First-principles data

Q: What does LAK give for a sheet of MoTe2 [P-6m2] (4 layers)?
A: The ionization energy is 4.85 eV.
Experiment gives MoTe2 (P63/mmc) an ionisation energy of 4.9 eV ((0001) face, photoemission).

Task: estimate the PBEsol result for the (001) surface of CaFeGe2O6 [C2/c] (5.2 Å film).
Answer: ionization energy 4.84 eV

Task: estimate the r2SCAN+rVV10 result for a sheet of BiSb2GaTe6 [P1] (2 layers) (remark: doubtful).
Answer: ionization energy 5.27 eV

Q: What does HSE06 give for a monoclinic In₂B₂PAs₃(010) slab [No. 8] (7.5 Å film)?
A: The ionization energy is 4.67 eV.

Task: estimate the HSE06 result for the (100) surface of SrScSb [P4/nmm] (4.5 Å film).
Answer: ionization energy 2.92 eV

Q: What does HSE06+D3 give for a two-dimensional structure of monoclinic Mo₂Se₃Te [No. 12] (1 layer) (remark: doubtful)?
A: The ionization energy is 5.81 eV.

Q: What does PBEsol give for an orthorhombic NaSr₃Sb₂H(010) slab [No. 71] (12.2 Å film)?
A: The ionization energy is 2.48 eV.

Q: What does LDA give for a two-dimensional structure of monoclinic PtS₂Cl₂ [No. 12] (4 layers)?
A: The ionization energy is 6.88 eV.

Q: What does r²SCAN give for a sheet of SbGaSe2Te (remark: doubtful)?
A: The ionization energy is 5.83 eV.

Task: estimate the r²SCAN result for a monoclinic BaN₃Cl(010) slab [No. 11] (8.9 Å film).
Answer: ionization energy 5.85 eV

Task: estimate the PBEsol result for a trigonal strontium yttrium sulfide SrY₂S₃(112̄0) slab [No. 164] (4.0 Å film).
Answer: ionization energy 1.88 eV

Q: What does r2SCAN+D3(BJ) give for a two-dimensional structure of monoclinic VPt₃S₃Se₅ [No. 8] (1 layer) (remark: doubtful)?
A: The ionization energy is 5.57 eV.

Q: What does MS-PBEl give for a (11-20) film of Ga4BP4Sb (about 8 Å thick (on the ordered crystal's own axes))?
A: The ionization energy is 4.76 eV.

Task: estimate the r²SCAN result for a (100)-cut slab of strontium titanium nitride SrTiN₂ (about 10 Å thick, with Zr for the outermost Ti).
Answer: ionization energy 2.93 eV

Task: estimate the r²SCAN result for a triclinic francium tin telluride FrSnTe₃(001) slab [No. 2] (7.1 Å film).
Answer: ionization energy 3.62 eV

Q: What does BLYP give for a trigonal rubidium sodium iridium chloride Rb₂NaIrCl₆(112̄0) slab [No. 164] (14.0 Å film)?
A: The ionization energy is 4.97 eV.

Q: What does HISS give for a (100) film of Na4InBr5 (about 14 Å thick ({310} on the underlying cubic axes), with Ag for the outermost Na)?
A: The ionization energy is 5.12 eV.

Task: estimate the LDA result for a two-dimensional structure of monoclinic SnPt₃S₂Se₆ [No. 6] (2 layers) (remark: doubtful).
Answer: ionization energy 5.82 eV

Task: estimate the r²SCAN result for a rhombohedral cadmium mercury zinc telluride CdHg₃ZnTe₅(112̄0) slab [No. 160] (4.5 Å film).
Answer: ionization energy 5.36 eV

Q: What does r2SCAN+D3(BJ) give for a tetragonal Sn₂SiGe₃(100) slab [No. 119] (8.4 Å film, hydrogen-capped)?
A: The ionization energy is 4.50 eV.

Q: What does HSE12+SOC give for the (100) surface of BaSO4 [Pnma] (13.3 Å film)?
A: The ionization energy is 6.65 eV.

Q: What does r²SCAN give for a monoclinic strontium cobalt rhenium oxide Sr₂CoReO₆(010) slab [No. 14] (5.5 Å film) (remark: not the ground state)?
A: The ionization energy is 4.14 eV.

Task: estimate the HSE06 result for a rhombohedral cobalt copper oxide CoCuO₃(112̄0) slab [No. 148] (9.7 Å film) (remark: doubtful).
Answer: ionization energy 6.95 eV

Task: estimate the PBEsol result for a NiAs-type BaO(112̄0) slab [No. 194] (7.5 Å film).
Answer: ionization energy 1.94 eV
Measurements on BaO (Fm-3m) find an ionisation energy of 5 eV (photoemission threshold).

Q: What does HISS+SOC give for a two-dimensional structure of monoclinic Sb₂SSeI₂ [No. 6] (3 layers) (remark: doubtful)?
A: The ionization energy is 5.93 eV.

Q: What does PBEsol give for an orthorhombic strontium palladium oxide Sr₂PdO₄(010) slab [No. 55] (9.8 Å film)?
A: The ionization energy is 3.80 eV.

Task: estimate the HSEsol result for an orthorhombic Hg₃STe₂(010) slab [No. 44] (6.7 Å film).
Answer: ionization energy 5.55 eV

Task: estimate the optB88-vdW result for the (11-20) surface of AuAlS2 [R-3m] (12.3 Å film).
Answer: ionization energy 6.20 eV

Q: What does r²SCAN give for the (010) surface of GaTaO4 [Pbcn] (17.4 Å film)?
A: The ionization energy is 7.28 eV.

Task: estimate the HSE12s result for a lonsdaleite Si(101̄1) slab (4.4 Å film, hydrogen-capped).
Answer: ionization energy 5.57 eV

Task: estimate the r²SCAN result for the (11-20) surface of CuBiS2 [R-3m] (10.4 Å film).
Answer: ionization energy 4.93 eV

Q: What does LDA give for the (110) surface of Al3PAs2 [Cmc21] (11.9 Å film)?
A: The ionization energy is 5.69 eV.